First-principles data

Within r2SCAN meta-GGA, P_Si near the Si4O5N2/Si(001) interface (at a depth of 7.7 Å in the Si from interface 1) (remark: one site in one model; shallow levels aren't counted) is found to have an equilibrium charge state for any Fermi level position in the Si gap of 1 e.